Calculated properties

FeMn4 (space group I4/m), at p = 4 GPa by r2SCAN → total magnetic moment per atom 0.00 μB per atom
C15b MgCu4Sn, under biaxial strain of +2% in the (001) plane by PBEsol (remark: without LO-TO splitting) → highest phonon wavenumber at q = 0 (without LO–TO splitting) 302 cm^-1
Mg3Se2Te (space group I-4m2) by PBEsol (remark: doubtful) → harmonic mean of the directional hole effective masses 0.745 mₑ
ScPt2Ga (space group P63/mmc) by PBEsol (remark: without LO-TO splitting) → highest phonon wavenumber at q = 0 (without LO–TO splitting) 224 cm^-1
ordered Sn0.3Si0.7 (space group R3m), same cell size and shape as Ge3Si7 by PBEsol → lowest ω_opt(Γ) (< 0 if imaginary) 14.60 cm^-1
In5As2Sb3 (space group Imm2) by r2SCAN (remark: without LO-TO splitting) → highest phonon wavenumber at q = 0 (without LO–TO splitting) 210 cm^-1
CaSO2 (space group Aea2) by r2SCAN → harmonic mean of the directional hole effective masses 1.481 mₑ, highest zone-center phonon frequency of the computed cell 838.6 cm^-1
Ca2Co3Au (space group R-3m) by PBEsol → elastic stiffness constant C13 63.80 GPa, elastic stiffness constant C33 168.5 GPa, elastic stiffness constant C44 47.72 GPa, highest spin magnetic moment among all atomic sites 1.391 μ_B, Poisson's ratio (Voigt–Reuss–Hill average) 0.303, polycrystalline longitudinal elastic wave velocity v_l 4.638 km s⁻¹
BiSBr (space group P21/m), under biaxial strain of -1.6% in the (100) plane by HSE06+D3 → lowest ω_opt(Γ) (< 0 if imaginary) 39.89 cm^-1
ordered Sn2.5Ge1.5C (space group R3m), at p = 4 GPa by r2SCAN → atomic volume 22.3 Å³ per atom
BeZnS2 (space group Pmc21) by r2SCAN → formation enthalpy -1.09 eV/atom
Sc2TaZn6 (space group P6/mmm) by PBEsol → lowest ω_opt(Γ) (< 0 if imaginary) 91.48 cm^-1
Sn3Ge2Pb (space group I-4m2) by rev-vdW-DF2 → density of electronic states g(E) within roughly 0.2 eV on either side of the Fermi level 0.158 states/eV per atom, isotropic shear modulus μ (Hill approximation) 19.28 GPa, E_VRH 49.04 GPa, elastic stiffness constant C11 64.31 GPa, elastic stiffness constant C12 16.93 GPa, elastic stiffness constant C13 26.57 GPa
ordered W0.5Mo0.5 (space group Fd-3m) by MS-B86bl → atomic volume 15.7 Å³ per atom
V2CAsP (space group P2/m) by r²SCAN+D3(BJ) (remark: doubtful: the cell and its end members may not have kept one structure) → formation energy referenced to the R-3m phases of V2CAs2 and V2CP2 22.68 meV/atom
In3Al2P3As2 (space group Imm2), under biaxial strain of -1% in the (001) plane by TASK → computed min. direct gap 1.877 eV
BaLaSn2O6 (space group Fm-3m) by LDA (VWN) (remark: doubtful: the average over energy may be far from the value at the Fermi level itself, and can even change the other way) → density of electronic states g(E) within roughly 0.2 eV on either side of the Fermi level 1.822 states/eV per atom
Hf4SiGe3 (space group Pm) by PBEsol → B_0 145 GPa
CdZn4S2Te3 (space group Cm) by LDA (remark: doubtful: it includes the strain energy of another functional's geometry) → formation enthalpy -0.53 eV/atom
ordered Si0.5Ge0.375Sn0.125 (space group Cm), under biaxial strain of -2% in the (001) plane by r2SCAN → lowest ω_opt(Γ) (< 0 if imaginary) 25.99 cm^-1
TiRhCu2Al8 (space group P422) by PBEsol (remark: without LO-TO splitting) → highest phonon wavenumber at q = 0 (without LO–TO splitting) 353 cm^-1
Lu3InS (space group Pm-3m) by r2SCAN → density 8.994 g/cm^3, avg. NN distance r_NN 2.700 angstrom, cell length a 4.987 angstrom, Lu-site bond length averaged over the 2 nearest neighbours 2.493 angstrom
Ba3La (space group Cmmm) by r2SCAN → computed electronic band gap 0.00 eV
YSH (space group P63/mmc) by HSE06 → atomic volume 15.0 Å³ per atom